Computed values

Q: What does harmonic transition-state theory on rev-vdW-DF2 give for CH$_{3}$OH(ads) → CH$_{2}$OH(ads) + H(ads) on Ru(0001) at a CH$_{2}$CHCH$_{2}$ precoverage of 2.9 nm⁻² (1.02 nm² surface supercell) (remark: this method missed its lab check on clean surfaces' barriers)?
A: The log10(k$_{f}$/s⁻¹) at 200 °C is 3.7, the log10(k$_{f}$/s⁻¹) at 300 °C is 5.0, the log10(k$_{f}$/s⁻¹) at 400 °C is 5.8 and the log10(k$_{rev}$/s⁻¹) at 300 °C, per site at unit coverages is 3.8.